First-principles data

MgGeN2 (R-3m), +2% biaxial strain in the (0001) plane, other dimensions held
functional: DFT-PBEsol
mean nearest-neighbour distance: 2.106 Å
minimum first-shell distance around N: 2.067 Å
maximum first-shell bond length around nitrogen: 2.226 Å